ZnNiO$_{3}$ (R-3, no. 148) was studied in r2SCAN+U, where its shear modulus equals 69 GPa and its E equals 186 GPa.

Within r2SCAN+rVV10, Ta$_{2}$AsTe (P-6m2, no. 187) is found to have a shear modulus of 92 GPa and an E of 231 GPa.

Within r2SCAN meta-GGA, GaSn$_{2}$VO$_{6}$ (R3, no. 146) is found to have a shear modulus of 61 GPa and an E of 161 GPa.

Within r2SCAN meta-GGA, ScTi3B6C (R3m) is found to have a shear modulus of 239 GPa and an E of 538 GPa.

Within r2SCAN+rVV10, MgGaB$_{6}$ (Cmce, no. 64) is found to have a shear modulus of 123 GPa and an E of 292 GPa.

Fe$_{4}$Co$_{3}$ (I4/mmm, no. 139) was studied in r2SCAN meta-GGA, where its shear modulus equals 109 GPa and its E equals 277 GPa.

Within DFT (PBEsol), WNiB (Cmcm, no. 63) is found to have a shear modulus of 157 GPa and an E of 403 GPa.

Sc$_{2}$In$_{2}$N (R-3m, no. 166) was studied in r2SCAN meta-GGA, where its shear modulus equals 40 GPa and its E equals 105 GPa.

V$_{4}$CP$_{3}$ (P-3m1, no. 164) was studied in r2SCAN meta-GGA, where its shear modulus equals 114 GPa and its E equals 280 GPa.

Sc$_{3}$Sb$_{2}$Te (Cmcm, no. 63) was studied in r2SCAN meta-GGA, where its shear modulus equals 44 GPa and its E equals 108 GPa.

CsAg$_{3}$Hg$_{2}$SnAs$_{4}$Te$_{2}$Se$_{10}$ (C2, no. 5) was studied in r2SCAN+rVV10, where its shear modulus equals 9 GPa and its E equals 24 GPa.

LiCa$_{3}$Al$_{6}$O$_{12}$ (R3m, no. 160) was studied in r2SCAN meta-GGA, where its shear modulus equals 29 GPa and its E equals 72 GPa.

Within r2SCAN+rVV10, (NH$_{4}$)$_{6}$Zn$_{6}$RhF$_{21}$ (R-3, no. 148) is found to have a shear modulus of 39 GPa and an E of 101 GPa.

RuIr$_{2}$O$_{6}$ (P4$_{2}$/mnm, no. 136) was studied in r2SCAN meta-GGA, where its shear modulus equals 109 GPa and its E equals 290 GPa.

Within r2SCAN meta-GGA, Ca$_{3}$Mg$_{2}$Al$_{4}$Si$_{4}$P$_{2}$ (C2/m, no. 12) is found to have a shear modulus of 49 GPa and an E of 117 GPa.

Within r2SCAN meta-GGA, Zr$_{3}$Be$_{4}$Se (P-6m2, no. 187) is found to have a shear modulus of 90 GPa and an E of 215 GPa.

As$_{2}$TeS$_{2}$ (P2$_{1}$/c, no. 14) was studied in r2SCAN+rVV10, where its shear modulus equals 14 GPa and its E equals 34 GPa.

dizirconium silicide (Zr$_{2}$Si) (I4/mcm, no. 140) was studied in r2SCAN meta-GGA, where its shear modulus equals 96 GPa and its E equals 232 GPa.

Within r2SCAN+rVV10, Be3SiAs2Te2 (P-4m2) is found to have a shear modulus of 53 GPa and an E of 127 GPa.

Within r2SCAN+rVV10, RhSiSe (P2$_{1}$/c, no. 14) is found to have a shear modulus of 81 GPa and an E of 204 GPa.

Cu$_{5}$Ga$_{2}$Al$_{3}$O$_{10}$ (R-3m, no. 166) was studied in r2SCAN meta-GGA, where its shear modulus equals 78 GPa and its E equals 205 GPa.

Within r2SCAN meta-GGA, Mo$_{3}$Te$_{3}$I (R-3, no. 148) is found to have a shear modulus of 16 GPa and an E of 42 GPa.

MoNS (R-3m, no. 166) was studied in r2SCAN+rVV10, where its shear modulus equals 63 GPa and its E equals 152 GPa.

Within r2SCAN meta-GGA, WSiC$_{2}$ (P6$_{3}$mc, no. 186) is found to have a shear modulus of 180 GPa and an E of 448 GPa.

Within r2SCAN meta-GGA, InGeSe (R-3m, no. 166) is found to have a shear modulus of 15 GPa and an E of 37 GPa.

Cu6SnTa6SiO22 (R-3) was studied in r2SCAN+U, where its shear modulus equals 59 GPa and its E equals 162 GPa.

MgIrB (P6222) was studied in r2SCAN meta-GGA, where its shear modulus equals 80 GPa and its E equals 210 GPa.

Within r2SCAN meta-GGA, PaPtGa (F-43m, no. 216) is found to have a shear modulus of 36 GPa and an E of 100 GPa.

Within r2SCAN+U, copper metagermanate (CuGeO$_{3}$) (R-3, no. 148) is found to have a shear modulus of 25 GPa and an E of 69 GPa.

Ge$_{3}$Te$_{2}$ (P-3m1, no. 164) was studied in r2SCAN+rVV10, where its shear modulus equals 23 GPa and its E equals 59 GPa.

Hf$_{2}$CTe (P6$_{3}$/mmc, no. 194) was studied in r2SCAN meta-GGA, where its shear modulus equals 104 GPa and its E equals 254 GPa.

Within r2SCAN+rVV10, TlPb2Br5 (I4/mcm) is found to have a shear modulus of 13 GPa and an E of 33 GPa.